First-principles data

## NaHg2GaTe4 (I-42m, #121)
GGA-PBEsol results
C44: 6.89 GPa
Poisson's ratio (Hill): 0.398
longitudinal acoustic velocity (polycrystalline average): 2.644 km s⁻¹
transverse sound velocity vt of the polycrystalline aggregate: 1.088 km s⁻¹
elastic-constant Debye temperature TD: 113.1 K

## TiZn2Ga (P4/mmm, #123)
PET-OMat-S (machine-learned potential) results
C44: 67.85 GPa
Poisson's ratio (Hill): 0.242
longitudinal acoustic velocity (polycrystalline average): 5.080 km s⁻¹
transverse sound velocity vt of the polycrystalline aggregate: 2.964 km s⁻¹
elastic-constant Debye temperature TD: 395.8 K

## Ba2CdH6 (Fm-3m, #225)
HSE results
C44: 25.16 GPa
Poisson's ratio (Hill): 0.212
longitudinal acoustic velocity (polycrystalline average): 3.826 km s⁻¹
transverse sound velocity vt of the polycrystalline aggregate: 2.314 km s⁻¹
elastic-constant Debye temperature TD: 308.0 K

## YGaSe3 (P3m1, #156)
MACE-MPA-0+D3(BJ) (machine-learned potential) results
C44: 12.36 GPa
Poisson's ratio (Hill): 0.286

## Mg4Bi2O (I4/mmm, #139)
GGA-PBEsol results
C44: 18.28 GPa
Poisson's ratio (Hill): 0.305
longitudinal acoustic velocity (polycrystalline average): 3.837 km s⁻¹
transverse sound velocity vt of the polycrystalline aggregate: 2.031 km s⁻¹
elastic-constant Debye temperature TD: 248.1 K

## Ta2V3CN4 (P3m1)
MACE-MPA-0 (machine-learned potential) results
C44: 64.34 GPa
Poisson's ratio (Hill): 0.337
longitudinal acoustic velocity (polycrystalline average): 6.842 km s⁻¹
transverse sound velocity vt of the polycrystalline aggregate: 3.393 km s⁻¹
elastic-constant Debye temperature TD: 529.3 K

## V2Al (I4/mmm, #139)
PET-OMAD-S (machine-learned potential) results
C44: 83.76 GPa
Poisson's ratio (Hill): 0.314
longitudinal acoustic velocity (polycrystalline average): 6.610 km s⁻¹
transverse sound velocity vt of the polycrystalline aggregate: 3.443 km s⁻¹
elastic-constant Debye temperature TD: 477.5 K

## Fr2PI5 (I4mm)
PET-MAD-S 1.6 (machine-learned potential) results
C44: 8.39 GPa
highest Γ-point phonon frequency of the simulation cell: 316.2 cm⁻¹
Poisson's ratio (Hill): 0.271
longitudinal acoustic velocity (polycrystalline average): 2.018 km s⁻¹
transverse sound velocity vt of the polycrystalline aggregate: 1.131 km s⁻¹
elastic-constant Debye temperature TD: 103.1 K